DFT results

SevenNet-l3i5 (machine-learned potential) predicts that Sn4S5Te2Se (space group Cm) has a G_VRH of 13.01 GPa, an E_Hill of 33.83 GPa, a highest phonon frequency at q = 0 for the cell used in the calculation of 276.2 cm⁻¹ and a Sn4S5Se3–Sn4S5Te3 mixing energy (Cm endmembers as reference) of 5.759 meV per atom.

PET-OMat-S (machine-learned potential) gives Mg2CdZn3Se6 (space group P31m) a G_VRH of 19.66 GPa, an E_Hill of 51.99 GPa, a highest phonon frequency at q = 0 for the cell used in the calculation of 287.1 cm⁻¹ and a MgZnSe2–CdZnSe2 mixing energy (P3m1 endmembers as reference) of -0.655 meV per atom.